1. uncovered (-111) face of HfO2 in the monoclinic phase, one impact of a neutral 35 eV Ar atom, incident along the normal, on a line that passes 0.80 Å from O 1.2 Å below the top and 1.59 Å from Hf 1.2 Å below the top, slab at 0 K, depths below the host's highest atom, negative above it: r²SCAN molecular dynamics (remark: one trajectory, not a mean) nearest-neighbor distance of the projectile at t = 1 fs 3.72 Å, nearest-neighbor distance of the projectile at t = 6 fs 3.23 Å, nearest-neighbor distance of the projectile at t = 11 fs 2.81 Å, nearest-neighbor distance of the projectile at t = 16 fs 2.29 Å, nearest-neighbor distance of the projectile at t = 21.3 fs 1.77 Å, nearest-neighbor distance of the projectile at t = 29.2 fs 1.74 Å
2. bare Pt(111), one impact of a neutral 14.3 eV Xe atom, incident at 45° from the normal, on a line that passes 0.97 Å from Pt at the top and 1.34 Å from Pt at the top, slab at 0 K, depths below the host's highest atom, negative above it: r²SCAN molecular dynamics (remark: one trajectory, not a mean) nearest-neighbor distance of the projectile at t = 1.3 fs 4.41 Å, nearest-neighbor distance of the projectile at t = 16.5 fs 3.83 Å, nearest-neighbor distance of the projectile at t = 30.6 fs 3.33 Å, nearest-neighbor distance of the projectile at t = 44.7 fs 2.89 Å, nearest-neighbor distance of the projectile at t = 59 fs 2.54 Å, nearest-neighbor distance of the projectile at t = 73.8 fs 2.38 Å
3. bare W(100) slab, one impact of a neutral 15 eV He atom, incident along the normal, on a line that passes 1.27 Å from W at the top and 1.01 Å from W 1.5 Å below the top, slab at 0 K, depths below the host's highest atom, negative above it: r²SCAN molecular dynamics (remark: one trajectory, not a mean) nearest-neighbor distance of the projectile at t = 0.5 fs 3.51 Å, nearest-neighbor distance of the projectile at t = 2.9 fs 2.91 Å, nearest-neighbor distance of the projectile at t = 5.3 fs 2.35 Å, nearest-neighbor distance of the projectile at t = 7.8 fs 1.83 Å, nearest-neighbor distance of the projectile at t = 10.4 fs 1.45 Å, nearest-neighbor distance of the projectile at t = 13.5 fs 1.48 Å
4. bare Si(100), with buckled dimers (p(2×2)), one impact of a neutral 50 eV Ar atom, incident at 30° from the normal, on a line that passes 0.40 Å from Si 0.7 Å below the top and 1.33 Å from Si 1.4 Å below the top, slab at 0 K, depths below the host's highest atom, negative above it: r²SCAN molecular dynamics (remark: one trajectory, not a mean) nearest-neighbor distance of the projectile at t = 0.8 fs 3.81 Å, nearest-neighbor distance of the projectile at t = 5 fs 3.52 Å, nearest-neighbor distance of the projectile at t = 9.2 fs 3.20 Å, nearest-neighbor distance of the projectile at t = 13.4 fs 2.56 Å, nearest-neighbor distance of the projectile at t = 17.6 fs 1.93 Å, nearest-neighbor distance of the projectile at t = 22.2 fs 1.40 Å
5. graphite(0001), one impact of a neutral 14 eV Ar atom, incident at 45° from the normal, on a line that passes 1.90 Å from C at the top and 1.47 Å from C at the top, slab at 0 K, depths below the host's highest atom, negative above it: r²SCAN molecular dynamics (remark: one trajectory, not a mean) nearest-neighbor distance of the projectile at t = 46.1 fs 2.17 Å, nearest-neighbor distance of the projectile at t = 58.3 fs 2.68 Å, nearest-neighbor distance of the projectile at t = 70.2 fs 2.92 Å, nearest-neighbor distance of the projectile at t = 82 fs 3.13 Å, nearest-neighbor distance of the projectile at t = 93.7 fs 3.51 Å, nearest-neighbor distance of the projectile at t = 105.5 fs 3.77 Å